{"compound": "triclinic Zn3TeSe2O4", "space_group": "P1, #1", "system": "non-spin-polarized", "method": "r2SCAN+rVV10", "density [g/cc]": 5.29, "atomization energy per atom [eV/atom]": 3.56}